At the r2SCAN level, the (100) surface plane of PtCu₅ (C2/m, #12) (10.5 Å thick film) shows a surface energy of 1.74 J/m2. According to PBE, the (001) surface plane of monoclinic HfO₂ (P2₁/c, #14) (5.2 Å thick film) has a surface energy of 1.17 J/m2.